Calculated properties

At the r2SCAN level, a Mg_In center (12-fold site) in NiIn4 (space group R-3m) (site fraction 1/28) (remark: doubtful: the cells may differ in a second way, such as a distortion that only some of them made, so their differences needn't come from the stated change) shows a cell parameter a of 7.004 Å, a lattice constant c of 8.521 Å, an average bond length at the dopant site (12 nearest neighbors) of 3.403 Å and a change in cell volume per atom of -1.006 %. According to r2SCAN, TiVMo2N4 (space group P3m1) has a cell parameter a of 2.835 Å, a lattice constant c of 11.01 Å, a density ρ of 7.516 g/cm³, an average distance from each atom to its closest neighbor of 2.114 Å and a shortest interatomic contact of 2.066 Å. At the r²SCAN+D3(BJ) level, an In_V center (site 2 of 2) in TaV2SnS8 (space group P2/m) (site fraction 1/4) shows a cell parameter a of 6.187 Å, a lattice parameter b of 3.498 Å, a lattice constant c of 11.43 Å, an average bond length at the dopant site (6 nearest neighbors) of 2.580 Å and a change in cell volume per atom of 3.634 %. According to PBEsol, a Li_Fe center in L12 Fe3Ge (site fraction 1/24) has a cell parameter a of 3.581 Å, an average bond length at the dopant site (12 nearest neighbors) of 2.535 Å and a change in cell volume per atom of -0.225 %. According to r2SCAN, an Al_Sn center (5-fold site) in Sr2Rh4Sn3Sb (space group C222) (site fraction 1/9) has a cell parameter a of 6.469 Å, a lattice parameter b of 6.475 Å, a lattice constant c of 10.46 Å, an average bond length at the dopant site (5 nearest neighbors) of 2.504 Å and a change in cell volume per atom of -1.270 %. According to r2SCAN, a Te_P center (site 2 of 4) in In7P4AsSb2 (space group Cm) (site fraction 1/12) has a cell parameter a of 18.92 Å, a lattice parameter b of 4.373 Å, a lattice constant c of 10.67 Å, an average bond length at the dopant site (4 nearest neighbors) of 2.915 Å and a change in cell volume per atom of 2.509 %. At the r2SCAN level, ScPdNi4 (space group F-43m) shows a cell parameter a of 6.713 Å, a density ρ of 8.479 g/cm³, an average distance from each atom to its closest neighbor of 2.503 Å and a mean nearest-neighbour (NN) distance of nickel for a coordination number of 6 of 2.373 Å. At the r²SCAN+D3(BJ) level, Sn3Pt2S10 (space group P-3m1) shows a cell parameter a of 3.612 Å and a lattice constant c of 28.00 Å. According to r2SCAN, Fe substituting for Cu in Ru2NiCu (space group P4/mmm) (1 in 9) has a cell parameter a of 2.580 Å, a lattice constant c of 7.445 Å, an average bond length at the dopant site (12 nearest neighbors) of 2.623 Å and a change in cell volume per atom of 0.114 %. According to r2SCAN, Sc10Sn3Sb3 (space group P31m) has a cell parameter a of 8.424 Å and a lattice constant c of 6.016 Å. At the r2SCAN level, a Ni_Co center in PtCoO2 delafossite (site fraction 1/7) shows a cell parameter a of 2.825 Å, a lattice constant c of 17.88 Å, an average bond length at the dopant site (6 nearest neighbors) of 1.959 Å and a change in cell volume per atom of 0.706 %. According to r2SCAN, a Ge_C center (next to 3 Ta and 3 V) in Ta3V2C5 (space group C2/m) (site fraction 1/15) has a cell parameter a of 10.35 Å, a lattice parameter b of 3.137 Å, a lattice constant c of 7.595 Å, an average bond length at the dopant site (6 nearest neighbors) of 2.436 Å and a change in cell volume per atom of 3.505 %. At the PBEsol level, Y3NiCu2Al3 (space group P-62m) shows a cell parameter a of 6.907 Å, a lattice constant c of 3.974 Å, a density ρ of 5.395 g/cm³, an average distance from each atom to its closest neighbor of 2.686 Å and a mean nearest-neighbour (NN) distance of copper for a coordination number of 9 of 2.828 Å. At the r2SCAN level, a Br_S center in lautite (CuAsS) (space group Pnma) (site fraction 1/8) shows a cell parameter a of 11.54 Å, a lattice parameter b of 3.758 Å, a lattice constant c of 5.487 Å, an average bond length at the dopant site (4 nearest neighbors) of 2.634 Å and a change in cell volume per atom of 2.923 %. At the r2SCAN level, Sc4ZrN4 (space group I4/m) shows a cell parameter a of 7.195 Å and a lattice constant c of 4.498 Å. According to r2SCAN, Pb4SnS3Se2 (space group Imm2) has a cell parameter a of 4.254 Å, a lattice parameter b of 6.042 Å and a lattice constant c of 21.32 Å. According to PBEsol, Zn2Hg2STe3 (space group Cm) has a cell parameter a of 7.489 Å, a lattice parameter b of 4.333 Å, a lattice constant c of 14.27 Å, a density ρ of 6.792 g/cm³, an average distance from each atom to its closest neighbor of 2.603 Å and a mean nearest-neighbour (NN) distance of sulfur for a coordination number of 4 of 2.590 Å. At the HSE06 level, S substituting for Se in MgIn2Se4 (space group I-42m) (5% S) shows a cell parameter a of 5.809 Å, a lattice constant c of 11.92 Å, an average bond length at the dopant site (3 nearest neighbors) of 2.483 Å and a change in cell volume per atom of -0.559 %. At the PBEsol level, a Ru_Pt center (11-fold site) in Pt2Ge (space group P31m) (site fraction 1/18) shows a cell parameter a of 6.734 Å, a lattice constant c of 3.498 Å, an average bond length at the dopant site (11 nearest neighbors) of 2.745 Å and a change in cell volume per atom of 0.043 %. At the r2SCAN level, LiSrP (space group P-6m2) shows a cell parameter a of 4.284 Å and a lattice constant c of 4.249 Å. At the r2SCAN level, K2CaMgAs2 (space group P-4m2) shows a cell parameter a of 4.803 Å and a lattice constant c of 7.759 Å. At the r2SCAN level, TaVRuAl (space group F-43m) shows a cell parameter a of 6.221 Å, a density ρ of 9.930 g/cm³, an average distance from each atom to its closest neighbor of 2.694 Å and a shortest interatomic contact of 2.694 Å. At the r2SCAN level, TaMo15 (space group Pm-3m) shows a cell parameter a of 6.318 Å. At the r2SCAN level, a Co_Ag center in NaY2AgSe4 (space group P2/m) (site fraction 1/4) shows a cell parameter a of 7.175 Å, a lattice parameter b of 4.121 Å, a lattice constant c of 7.126 Å, an average bond length at the dopant site (6 nearest neighbors) of 2.818 Å and a change in cell volume per atom of 0.075 %. At the PBEsol level, In substituting for Te in KTeOF3 (space group P21) (25% In) shows a cell parameter a of 5.802 Å and an average bond length at the dopant site (4 nearest neighbors) of 2.052 Å. According to r2SCAN, MnIr11Sn12 (space group P-31m) has a cell parameter a of 6.972 Å and a lattice constant c of 11.18 Å. Experimentally, Zn2TiO4 (Fd-3m) has a = 8.469 Å (spinel, single crystal, 298 K). According to r2SCAN, Zn2TiO4 (space group Fd-3m) has a cell parameter a of 8.433 Å. At the r²SCAN+D3(BJ) level, ThNAt (space group P4/nmm) shows a cell parameter a of 4.134 Å and a lattice constant c of 9.670 Å. According to PBEsol, V2Au3 (space group P4/nmm) (remark: not the ground state) has a cell parameter a of 3.288 Å and a lattice constant c of 14.39 Å. At the r2SCAN level, a Cd_Al center (site 1 of 4) in Ti5Mo3Al4N4 (space group P3m1) (with 8.33% cadmium) shows a cell parameter a of 2.982 Å, a lattice constant c of 27.22 Å, an average bond length at the dopant site (12 nearest neighbors) of 2.936 Å and a change in cell volume per atom of 1.008 %. According to r2SCAN, Sn2Ge3C (space group Cm) has a cell parameter a of 13.10 Å, a lattice parameter b of 3.951 Å and a lattice constant c of 5.642 Å. At the r2SCAN level, a Pd_Ag center (site 4 of 4) in Ag4CdGe2S7 (space group Cc) (site fraction 1/8) shows a cell parameter a of 17.38 Å, a lattice parameter b of 6.797 Å, a lattice constant c of 10.63 Å, an average bond length at the dopant site (4 nearest neighbors) of 2.533 Å and a change in cell volume per atom of -1.220 %.